Calculated properties

| Compound | Symmetry | Method | Result |
|---|---|---|---|
| cubic Al2 Ir3 La5 | I2_13, No. 199 | r²SCAN | number of 5d electrons per lanthanum atom in filled states 2.2; DOS-weighted average of E − E_F over occupied La 5d states -2.32 eV; number of 4f electrons per lanthanum atom in filled states 0.2; DOS-weighted average of E − E_F over occupied La 4f states -1.97 eV; number of 5d electrons per iridium atom in filled states 8.0; DOS-weighted average of E − E_F over occupied Ir 5d states -2.87 eV |
| Sc2Zn3Sn3 | Pmmm | r²SCAN | number of 5p electrons per tin atom in filled states 3.2; DOS-weighted average of E − E_F over occupied Sn 5p states -3.62 eV |
| orthorhombic Ca1 In6 Sc5 | Immm, No. 71 | r²SCAN | number of 3d electrons per scandium atom in filled states 1.9; DOS-weighted average of E − E_F over occupied Sc 3d states -1.65 eV; number of 5s electrons per indium atom in filled states 1.3; DOS-weighted average of E − E_F over occupied In 5s states -6.01 eV; number of 5p electrons per indium atom in filled states 2.5; DOS-weighted average of E − E_F over occupied In 5p states -2.58 eV |
| monoclinic Ba6 F3 N2 O1 | C2/m, No. 12 | r²SCAN | number of 5p electrons per barium atom in filled states 5.9; DOS-weighted average of E − E_F over occupied Ba 5p states -14.22 eV; number of 2p electrons per oxygen atom in filled states 5.3; DOS-weighted average of E − E_F over occupied O 2p states -4.04 eV; number of 2p electrons per nitrogen atom in filled states 4.7; DOS-weighted average of E − E_F over occupied N 2p states -2.13 eV |